Computed values

Task: estimate the r2SCANh result for CaCdZn2S4 in Amm2 (+1.5% uniaxial strain along [100]).
Answer: theoretical E_g^dir 2.792 eV

Task: estimate the PBEsol result for RbCdIrBr4Cl2 in C2 (+2.4% biaxial strain in the (100) plane) (remark: without LO-TO splitting).
Answer: ω_max(Γ) 318 1/cm

Q: What does r2SCAN give for NbInSn in Cmcm (cell parameters taken from ZrInSn)?
A: The lowest zone-center optical phonon frequency (negative if imaginary) is 49.92 1/cm.

Task: estimate the r2SCAN result for Hf2CGe in R3m.
Answer: in-plane ρ_0 × λ (⊥ c) 10.09 10⁻¹⁶ Ω m² and ρ_0λ along c 17.46 10⁻¹⁶ Ω m²